{"compound": "diamond cubic silicon", "space_group": "Fd-3m", "system": "(Ge_{Si}–Au_{Si}) defect complex, net spin 3 μB at charge 0 and 2 μB at charge -1, in a metastable form at charge -1", "method": "HISS", "remark": "the spin is unsure; the pair isn't bound at some charges; such values missed their lab check", "structural relaxation energy of the q = 0 state from the atomic positions of the q = -1 state [eV]": 0.18, "Huang–Rhys factor in charge state 0, starting from the geometry of charge state -1": 11, "effective phonon energy at charge 0, 0/-1 configuration coordinate [meV]": 16, "structural relaxation energy of the q = -1 state from the atomic positions of the q = 0 state [eV]": 0.16, "Huang–Rhys factor in charge state -1, starting from the geometry of charge state 0": 11, "effective phonon energy at charge -1, 0/-1 configuration coordinate [meV]": 15}
{"compound": "[Hf(C6H4NO2)(OH)3(H2O)2] species in an aqueous medium", "system": "capped octahedral, singlet, ligand bound by 1 carboxyl O and 1 ring N; ligand, in any protonation state: picolinate", "method": "ωB97M-V/SMD//B3LYP-D4 with 12 explicit outer waters", "net IAO charge on the outer-sphere waters [e]": -0.14}
{"compound": "InAlP2:O (space group P-4m2) with O substituting 1.56% of P, [O_P] = 3.4×10²⁰ cm⁻³", "system": "ordered alloy, periodic array of neutral dopants, at the undoped r2SCAN lattice, no spin-orbit coupling", "method": "TASK on r²SCAN geometries", "remark": "not checked against measurements", "computed average minority-spin in-gap impurity band energy relative to the VBM [eV]": 1.72, "computed minority-spin in-gap impurity band minimum (energy above the VBM) [eV]": 1.52, "computed minority-spin in-gap impurity band maximum above the valence band edge [eV]": 1.79, "in-gap impurity band (IB) occupancy for minority spin [%]": 0.0, "O site-projected character of the minority-spin impurity band (IB) within the bandgap [%]": 9, "fraction of the minority-spin in-gap impurity band localized on the nearest neighbors of O [%]": 46}
{"compound": "gas-phase dissociative ionization e⁻ + CrCp(CO)(NO) → Cr(CO)(NO) + Cp⁺ + 2 e⁻", "method": "PBE0-D3(BJ)//ωB97X-D3(BJ)", "remark": "not checked against measurements", "thermochemical onset at 0 K [eV]": 11.85}
{"compound": "titanium aluminide (TiAl)", "space_group": "P4/mmm", "system": "isolated 1.85 nm thick (111) slab, indices of the four-atom cell, 8 atomic layers, 300 K, current along [11-2]", "method": "RPBE on rescaled r²SCAN geometries", "remark": "not checked against measurements; a lower magnetic state may have been missed; functionals differ widely on its moments", "ballistic-limit G/W [G₀/nm]": 11.3, "ballistic conductance per unit cross-sectional area [×10¹⁵ S/m²]": 0.469, "conductance per unit cross section relative to bulk in the ballistic limit": 0.588, "σ/σ_bulk in the constant relaxation time approximation with τ = τ_bulk": 0.394, "majority-spin fraction of the ballistic conductance [%]": 56}
{"compound": "non-defect Si-O bond near the interface of a-SiO2 covered by a-HfO2", "system": "1.3 Å into the amorphous SiO2 from interface 1, total charge 0, reaction: among the atoms of Si-O + HCl, a step that breaks Cl-H and forms O-H and Si-Cl", "method": "RPBE", "remark": "one path at one site in one model; not checked against measurements", "ΔE_rxn [eV]": 2.36}
{"compound": "the gas-phase ligand exchange SnCl4 + Ga(CH3)3 → Sn(CH3)Cl3 + Ga(CH3)2Cl", "method": "transition-state theory with Eckart tunneling on ωB97M-V//ωB97X-D3(BJ)", "remark": "not checked against measurements", "log10 k at 100 °C (high-pressure limit, k in cm³ molecule⁻¹ s⁻¹)": -17.7, "log10 k at 200 °C (high-pressure limit, k in cm³ molecule⁻¹ s⁻¹)": -17.1, "log10 k at 300 °C (high-pressure limit, k in cm³ molecule⁻¹ s⁻¹)": -16.7, "log10 k at 400 °C (high-pressure limit, k in cm³ molecule⁻¹ s⁻¹)": -16.3}
{"compound": "surface reaction CH3CH(CH3)OH(ads) → CH3CH(CH3)O(ads) + H(ads) on Cp-covered Rh(111) (1.9 Cp nm⁻²)", "system": "1.57 nm² cell", "method": "harmonic transition-state theory on optB88-vdW//rev-vdW-DF2", "remark": "the same calculation in rev-vdW-DF2 missed its lab check on clean surfaces' barriers; may be too fast, as any rise to the separated fragments isn't counted", "log10 k_fwd (s⁻¹) at 200 °C": 8.2, "log10 k_fwd (s⁻¹) at 300 °C": 8.9, "log10 k_fwd (s⁻¹) at 400 °C": 9.5}
{"compound": "AlH3(N(CH3)3) adsorbed on Al-terminated Al3Ti(110) precovered with 6.4 I per nm²", "system": "1.4 nm² cell", "method": "rev-vdW-DF2", "remark": "this method missed its lab check on clean surfaces; an adsorbed state may be short-lived; the layer has a lower arrangement that the search missed", "adsorption energy ΔE_ads (exothermic negative) [eV]": -1.25}
{"compound": "reaction SiH3Cl* → SiH2Cl* + H* on Ru/Si-terminated CsCl-type RuSi(110) precovered with 14.4 Si per nm²", "system": "0.97 nm² cell", "method": "RPBE//rev-vdW-DF2", "remark": "not checked against measurements; the surface itself rearranges", "ΔE_rxn (species adsorbed separately) [eV]": -0.37}
{"compound": "amorphous In-Zn-O with In:Zn = 1:3", "system": "O atom (bonded to 1 In and 4 Zn; 2.66 Å from the defect) at an O vacancy holding one H (charge -1; as H on metal; the missing O was bonded to 1 In and 3 Zn; nearest metals Zn at 1.9 Å, Zn at 2.1 Å, Zn at 2.1 Å, In at 2.2 Å and Zn at 3.1 Å)", "method": "HSE06 on r²SCAN geometries", "remark": "such values missed their lab check; a learned potential made the glass; it may ionize in a larger cell; metals trap two of the electrons, and in HSE06 such forms are almost never as stable as charge +1", "NQCC C_Q for ¹⁷O [MHz]": 1.47}
{"compound": "Br-covered GaAs(110) at a coverage of 5.9 Br atoms/nm², starting from the clean surface", "system": "removal of one surface atom as GaBr3(g), 1.35 nm² cell", "method": "RPBE//r²SCAN+rVV10", "remark": "not checked against measurements; a rebuilt layer, which a real surface needn't reach; an upper bound", "E_removal (easiest site found, any ligands from the surface) [eV]": 2.39}
{"compound": "luzonite Ga3AlAs4", "space_group": "P-43m", "system": "interstitial Ru, an ordered alloy", "method": "r2SCAN", "QTAIM charge of the Ru atom with the defect in the +2 charge state [e]": -0.04, "QTAIM charge of the Ru atom with the defect in the +1 charge state [e]": -0.13, "QTAIM charge of the Ru atom with the defect in the 0 charge state [e]": -0.23}
{"compound": "low-density amorphous structure of InGaZnO4 at 4.75 grams per cubic centimetre", "system": "Zn atom (bonded to 4 O; 3.20 Å from the defect) at two interstitial H from a split H2 (charge 0; as one H on metal and a hydroxyl; the metals nearest to either H are Zn at 1.9 Å, In at 1.9 Å, Ga at 2.4 Å, In at 2.5 Å and Zn at 3.2 Å)", "method": "r2SCAN", "remark": "not checked against measurements; a learned potential made the glass; with the core hole its sign may differ", "Zn 1s XPS binding energy shift (initial-state approximation) referenced to the mean of all Zn sites in the defect-free film [eV]": 0.20, "Zn 1s binding energy shift in the initial-state approximation, relative to the same atom without the defect [eV]": 0.01}
{"compound": "amorphous In-Zn oxide (In:Zn = 1:1)", "system": "H atom (neighbours In at 1.89 Å (which has 4 O), In at 2.07 Å (6 O); nearest O at 2.52 and 2.53 Å) at an O vacancy holding two H (charge 0; as two H on metals; the missing O was bonded to 2 In and 2 Zn; nearest metals Zn at 2.0 Å, In at 2.1 Å, Zn at 2.5 Å, In at 2.7 Å and In at 3.4 Å)", "method": "HSE06 on r²SCAN geometries", "remark": "such values missed their lab check, which had only other elements; a learned potential made the glass; the structure isn't a minimum in HSE06", "C_Q(²H) [MHz]": 0.038, "quadrupole asymmetry parameter η": 0.85}
{"compound": "Al3 Ir1", "space_group": "P63/mmc", "system": "isolated 1.93 nm thick (0001) slab, 15 atomic layers, both faces Al-terminated and cut 1.32 Å above the next Al/Ir layer, 300 K, current along [1-100]", "method": "RPBE on rescaled r²SCAN geometries", "remark": "not checked against measurements", "ballistic-limit G/W [G₀/nm]": 8.58, "ballistic conductance per unit cross-sectional area [×10¹⁵ S/m²]": 0.339, "conductance per unit cross section relative to bulk in the ballistic limit": 1.33, "σ/σ_bulk in the constant relaxation time approximation with τ = τ_bulk": 1.39, "majority-spin fraction of the ballistic conductance [%]": 62}
{"compound": "hydroxylated alpha-phase Al2O3 (0001) with 15.3 × 10¹⁴ bridging OH groups per cm²", "system": "Co atom (in a molecule with no bond to the surface; bonded to 5 C and Co; one of 2 alike) of intact adsorbed dicobalt hexacarbonyl tert-butylacetylene, coverage 0.73 per nm²", "method": "PBEsol ΔSCF on r²SCAN+rVV10 geometries", "remark": "not checked against measurements; less sure for a transition metal in a compound", "core-level Co 2p3/2 binding-energy shift (relative to Co bonded to 5 C and Co in gaseous CCTBA) [eV]": -0.94}
{"compound": "amorphous In-Ga-O with In:Ga = 2:1", "system": "O atom (bonded to 2 In and 1 Ga at 1.98 to 2.16 Å), defect-free, quenched sample 4", "method": "LAK on r²SCAN geometries", "remark": "such values missed their lab check; a learned potential made the glass", "NQCC C_Q for ¹⁷O [MHz]": 4.16}
{"compound": "gaseous InCl(NMe3)", "system": "name: chloro(trimethylamine)indium", "method": "binary-encounter-Bethe (BEB) theory on G0W0 levels//ωB97X-D3(BJ)", "remark": "this method missed its lab check", "peak electron-impact TICS [Å²]": 19.9}
{"compound": "α-cristobalite SiO2(101) at a hydroxyl coverage of 4.9 nm⁻² (one OH per silanol Si)", "system": "reaction O-Al(iBu)2* + H2O → O-Al(iBu)(OH)* + isobutane (co-reactant's ligand exchange; following O-H* + Al(iBu)3 → O-Al(iBu)2* + isobutane; the grafted Al is bonded to one O and one OH of the surface), 1.63 nm² cell", "method": "HSE06-D3(BJ)//r²SCAN+rVV10", "lowest unoccupied eigenvalue of the final-state slab (E_vac = 0, any gas-phase product removed) [eV]": -1.33}
{"compound": "a bilayer of PtSSe (Se-Pt-S from the bottom) on PtSe2 in AbC BaC stacking", "system": "sites lettered from the bottom, anions in capitals, strained to a common lattice", "method": "LDA", "remark": "not checked against measurements", "VB edge position relative to E_vac on the upper side [eV]": -5.951, "CB edge position vs. top vacuum level [eV]": -5.368}
{"compound": "gas-phase dissociation SiF3(SMe)⁺ → SiF3 + SMe⁺ (rearranged)", "method": "ωB97M-V//ωB97X-D3(BJ)", "remark": "not checked against measurements", "E_diss at 0 K [eV]": 2.15}
{"compound": "germanium (Ge)", "space_group": "Fd-3m", "system": "cleavage fracture along a (111) sheet of H_i defects, 14.31 H per nm² or 2 per primitive cell of the plane, neutral cell, cut between atomic planes 2.46 Å apart, with H in the crystal before cleaving", "method": "r2SCAN", "remark": "the guests by themselves already part the crystal; on a coarser k-mesh", "out-of-plane expansion at the sheet [Å]": 2.68}
{"compound": "CHCHCCH(O)CH2CH2CC* + O* → CCHCCH(O)CH2CH2CC* + OH* on Ir(100)", "method": "harmonic transition-state theory on rev-vdW-DF2", "remark": "this method missed its lab check on barriers", "200 °C forward rate constant per site at unit coverages, log10(k/s⁻¹)": 5.5, "300 °C forward rate constant per site at unit coverages, log10(k/s⁻¹)": 6.8, "400 °C forward rate constant per site at unit coverages, log10(k/s⁻¹)": 7.8, "log10 kb (s⁻¹ per site, unit coverages) at 300 °C": 9.2}